Crystal; Space group; Case; Method; Remark; Result
Sr3MgCdSb2Te2; R3m; -; r²SCAN+rVV10; -; formation energy -1.34 eV per atom
In2Ti5N3; R-3m; -; DFT (r2SCAN); -; magnetic moment 0.00 μB per atom
ordered Mg0.25Hg0.5Cd0.25Ge0.5Si0.5P2; P-4; -; DFT (r2SCAN); -; formation energy -0.21 eV per atom
Al23B50; P-1; -; DFT (r2SCAN); -; bulk modulus 195 GPa
BaBe2O3; Cmcm; -; DFT (r2SCAN); -; formation energy -2.84 eV per atom
HfNi3Cu2; R3m; -; DFT (r2SCAN); -; mean energy of a set of vacancies 1.70 eV
MnFe2S4; I-4; -; DFT (r2SCAN); -; formation energy -0.67 eV per atom
Ag2HgSnTe4; I-42m; -; r²SCAN+rVV10; -; "density 6.51 g/cm³; energy above competing phases 20 meV/atom; cohesive energy 2.71 eV/atom"
ThZr2CTe; Cmcm; -; DFT (r2SCAN); -; "density 8.57 g/cm³; energy above competing phases 225 meV/atom; cohesive energy 6.16 eV/atom; states at Fermi level 0.49 per eV per atom"
ordered Na0.875Li0.125; P4/mmm; (001) surface plane; DFT (r2SCAN); -; surface energy 0.24 J/m²
Pd3AsP3Se2; Pbcn; -; DFT (r2SCAN); -; formation energy -0.36 eV per atom
LaTaO4; P2/c; -; DFT (r2SCAN); -; "density 7.69 g/cm³; energy above competing phases -51 meV/atom; cohesive energy 7.39 eV/atom"
Bi12HfO20; R3; -; DFT (r2SCAN); -; magnetic moment 0.00 μB per atom
Bi3O2Se3; I4/mmm; -; r²SCAN+rVV10; -; step in the vacuum level across a free layer 0.00 eV
Au2InAl2Sn; Cmc21; H in an interstitial position; DFT (r2SCAN); -; "binding energy of one added H atom -0.73 eV; volume that one added H atom takes up 8.1 Å³; change of the cell's net moment with one H atom added 0.00 μB"
KPt5; P6/mmm; -; DFT (r2SCAN); -; "density 15.09 g/cm³; cohesive energy 5.00 eV/atom; states at Fermi level 0.79 per eV per atom"
Ti6TaSnO; Pmn21; (111) surface plane; DFT (r2SCAN); -; surface energy 2.05 J/m²
AcGaO3; Pm-3m; -; hybrid DFT (HSE06); -; calculated band gap 4.94 eV
RbTi5O8; Pm; -; DFT (r2SCAN); -; "density 4.28 g/cm³; energy above competing phases 38 meV/atom; cohesive energy 6.35 eV/atom"
MgPdUO6; P312; -; DD-RSH-CAM with spin-orbit coupling; -; calculated band gap 3.65 eV
ordered Mg0.2Hg0.8Se0.1S0.9; P1; -; r²SCAN+rVV10; -; "binding energy of a hydrogen-like donor 17.2 meV; orbital radius of a hydrogen-like donor 20.5 Å; static permittivity that screens a point charge 20.5"
Cu3TiTe4; P-42m; -; r²SCAN+rVV10; -; volume 25.1 Å³ per atom
Ca2TaN3; C2/c; (001) surface plane; DFT (r2SCAN); -; surface energy 1.16 J/m²
NaRhSn; P4/nmm; (001) surface; RPBE; -; adsorption energy of CO by RPBE -0.15 eV
Ag2HgGeSe3S; Cm; (11-2) surface plane; r²SCAN+rVV10; a learned potential puts a cut that couldn't be used 0.07 J/m² lower; "semilocal electron affinity 5.21 eV; semilocal ionisation energy 5.49 eV"
Rb2Ti2O5; C2/m; -; DFT (r2SCAN); -; "density 3.85 g/cm³; energy above competing phases -12 meV/atom; cohesive energy 5.69 eV/atom"
Hf2SnO5; C2/c; -; G₀W₀@r²SCAN; -; calculated excess of the least direct gap over the band gap by G0W0, before the exciton 0.18 eV
LiCa3SbO6; R-3c; H in an interstitial position; the study of a defect in DD-RSH-CAM (with r²SCAN's lattice and size correction); -; formation energy of interstitial H⁺ at the valence-band top, from H2 gas, by DD-RSH-CAM -3.18 eV
PbSiC2; I-42d; (100) surface; DFT (r2SCAN); -; ionization energy 4.82 eV
Fe4Ni5Al10; I4/m; (110) surface, no spin; DFT-PBEsol; -; work function 4.39 eV
milotaite (PdSbSe); -; -; DFT (r2SCAN); -; formation energy -0.44 eV per atom
Sr2TiGeO6; P4/mmm; -; hybrid DFT (HSE06); -; calculated least direct gap 3.86 eV